{"compound": "intermetallic Sr2Zn2Al", "space_group": "Immm, #71", "method": "MACE-MPA-0 (machine-learned potential)", "remark": "without LO-TO splitting", "highest optical phonon frequency at Γ [cm-1]": 230}
{"compound": "triiron silicide (Fe3Si)", "space_group": "Fm-3m, #225", "system": "under uniaxial strain of -2.4% in the [001] direction, other dimensions fixed", "method": "HSE06 hybrid DFT", "density of electronic states g(E) within roughly 0.2 eV on either side of the Fermi level [states/eV per atom]": 0.290, "spin polarization around the Fermi energy [%]": -18.53, "highest spin moment of any atom [μB]": 2.920, "measured": "unstrained Fe3Si (DO3, Fm-3m): ordered moment 2.23 μB (for Fe, D site, 8 nearest Fe neighbours, neutron diffraction)"}
{"compound": "barium lithium copper silicide BaLiCuSi", "space_group": "R3m, #160", "method": "WC", "remark": "doubtful: it includes the strain energy of another functional's geometry", "formation energy per atom [eV/atom]": -0.30}
{"compound": "BaLaPt4", "space_group": "F-43m", "system": "on the lattice of CaLaPt4", "method": "r2SCAN+SOC", "density of electronic states g(E) within roughly 0.2 eV on either side of the Fermi level [states/eV per atom]": 0.611}
{"compound": "zirconium niobium arsenide ZrNbAs", "space_group": "I4/mmm, #139", "method": "HISS", "minimum optical phonon frequency ω_min at the Γ point (imaginary modes negative) [cm-1]": 120.0}
{"compound": "GaPSe4", "space_group": "P-42c", "system": "at 0.5 GPa", "method": "HSEsol+SOC", "computed minimum direct band gap [eV]": 2.501}
{"compound": "CdY2PbO6", "space_group": "R3", "method": "SevenNet-l3i5 (machine-learned potential)", "compression modulus [GPa]": 120}
{"compound": "cesium aluminum hydride Cs2AlH5", "space_group": "P4/mmm, #123", "method": "HSE06 hybrid DFT", "calculated density [g/cm^3]": 3.122, "mean NN distance [Å]": 2.080, "cell parameter a [Å]": 6.389, "lattice parameter c [Å]": 3.881, "average Cs-site bond length (10 nearest neighbors) [Å]": 3.059}
{"compound": "B2NP", "space_group": "P3m1, #156", "system": "(11-20) biaxial strain, ε = +1.5%", "method": "GFN1-xTB (tight binding)", "E_strained − E_unstrained [meV/atom]": 6.936, "mean in-plane normal stress in the tension-positive convention [GPa]": 7.976}
{"compound": "SrCaSb4", "space_group": "P-1", "system": "+1% biaxial strain in the (001) plane, other dimensions held", "method": "r2SCAN+rVV10", "computed energy band gap [eV]": 0.00}
{"compound": "Ge3SSeTe", "space_group": "Cm, #8", "method": "HSE06 hybrid DFT", "computed minimum direct band gap [eV]": 0.655}
{"compound": "intermetallic PtAu2Cu", "space_group": "Cmmm, #65", "method": "DFT (PBEsol)", "room-temperature resistivity [μΩ-cm]": 3.2}
{"compound": "magnesium silver aluminum selenide Mg2AgAlSe4", "space_group": "I-42m, #121", "method": "DFT-LDA", "computed minimum direct band gap [eV]": 1.740}
{"compound": "CaAsO2Cl", "space_group": "P21/m", "method": "r2SCAN meta-GGA", "average As-site bond length (4 nearest neighbors) [Å]": 1.958}
{"compound": "intermetallic VAg3Au", "space_group": "Cmcm, #63", "method": "SevenNet-0 (machine-learned potential)", "remark": "not the ground state", "transverse sound velocity v_t of the polycrystalline aggregate [km s⁻¹]": 1.621, "Debye temperature from elastic constants [K]": 211.9}
{"compound": "Pb3HgSeTe3", "space_group": "Amm2, #38", "method": "HISS", "computed minimum direct band gap [eV]": 1.144, "harmonic mean of the directional hole effective masses [m_0]": 0.174, "G_VRH [GPa]": 15.69, "E_Hill [GPa]": 39.83, "Hill-averaged Poisson ratio": 0.270, "longitudinal sound velocity v_l (polycrystalline) [km s⁻¹]": 2.498}
{"compound": "MgHfAsP", "space_group": "P2/m", "method": "DFT (PBEsol)", "formation energy per atom [eV/atom]": -0.84}
{"compound": "lead cadmium tin selenide Pb2CdSn3Se6", "space_group": "C2/m, #12", "method": "HSE06 hybrid DFT", "remark": "doubtful", "CBM effective mass [m_0]": 0.17}
{"compound": "niobium nickel germanide NbNiGe", "space_group": "P63mc, #186", "method": "r2SCAN+rVV10", "computed energy band gap [eV]": 0.00}
{"compound": "ordered GaAs0.5P0.25Sb0.25", "space_group": "I-4, #82", "method": "GFN1-xTB (tight binding)", "longitudinal sound velocity v_l (polycrystalline) [km s⁻¹]": 4.471, "transverse sound velocity v_t of the polycrystalline aggregate [km s⁻¹]": 2.415, "Debye temperature from elastic constants [K]": 275.4}
{"compound": "BaPt2As2", "space_group": "I4/mmm", "method": "DFT (PBEsol)", "density of electronic states g(E) within roughly 0.2 eV on either side of the Fermi level [states/eV per atom]": 0.479, "G_VRH [GPa]": 42.07, "E_Hill [GPa]": 110.6, "elastic modulus C11 [GPa]": 175.6, "elastic modulus C12 [GPa]": 57.42, "elastic modulus C13 [GPa]": 71.52}
{"compound": "Li2HgSiS3Se", "space_group": "Cm, #8", "method": "DFT (PBEsol)", "G_VRH [GPa]": 17.35, "E_Hill [GPa]": 45.84, "Hill-averaged Poisson ratio": 0.321, "longitudinal sound velocity v_l (polycrystalline) [km s⁻¹]": 3.992, "transverse sound velocity v_t of the polycrystalline aggregate [km s⁻¹]": 2.049}
{"compound": "magnesium platinum palladium silicide MgPtPdSi", "space_group": "F-43m, #216", "method": "HSE06 hybrid DFT", "density of electronic states g(E) within roughly 0.2 eV on either side of the Fermi level [states/eV per atom]": 0.305, "mean carrier speed at the Fermi energy [10⁵ m/s]": 10.44, "G_VRH [GPa]": 27.98, "E_Hill [GPa]": 79.35, "elastic modulus C11 [GPa]": 187.9, "elastic modulus C12 [GPa]": 147.9}
{"compound": "2H delafossite YCuO2", "system": "(0001) biaxial strain, ε = +1%", "method": "r2SCAN meta-GGA", "E_strained − E_unstrained [meV/atom]": 1.876, "mean in-plane normal stress in the tension-positive convention [GPa]": 1.938}
{"compound": "ordered Sn0.125Ge0.875AsSe", "space_group": "P2, #3", "method": "DFT-LDA", "formation energy per atom [eV/atom]": -0.12}
{"compound": "Fr6Se2IBr", "space_group": "P-6m2", "system": "-1% biaxial strain in the (0001) plane", "method": "DFT (PBEsol)", "minimum optical phonon frequency ω_min at the Γ point (imaginary modes negative) [cm-1]": -30.31, "⟨ε_∞⟩": 3.611, "isotropically averaged refractive index n(λ → ∞)": 1.900}
{"compound": "ordered Cd0.8Zn0.2S0.6Te0.4", "space_group": "R3m, #160", "method": "r2SCAN meta-GGA", "remark": "doubtful: the gap is so narrow that the bands may be inverted", "harmonic mean of the directional hole effective masses [m_0]": 0.221}
{"compound": "BeZnSeTe", "space_group": "P3m1, #156", "method": "GLLB-SC", "CBM effective mass [m_0]": 0.17}
{"compound": "lanthanum yttrium tin oxide La2Y2Sn2O", "space_group": "I4/mmm, #139", "method": "r2SCAN meta-GGA", "phonon-limited basal-plane resistivity at 300 K [μΩ-cm]": 131.3, "phonon resistivity ρ_ph parallel to c at T = 300 K [μΩ-cm]": 179.0, "electron-phonon coupling parameter": 0.652, "electron mean free path (EMFP) at 300 K [nm]": 1.877}
{"compound": "ordered Sc0.75Al0.25N", "space_group": "C2/m, #12", "method": "SOGGA", "remark": "doubtful: the gap is so narrow that the bands may be crossed or inverted", "computed energy band gap [eV]": 0.14}
{"compound": "In4As3Bi", "space_group": "P-43m", "method": "mBEEF", "mean atomic volume [Å3/atom]": 30.9}
{"compound": "TiRh2Zn", "space_group": "Fm-3m", "method": "rMS-RPBEl", "density of electronic states g(E) within roughly 0.2 eV on either side of the Fermi level [states/eV per atom]": 0.133}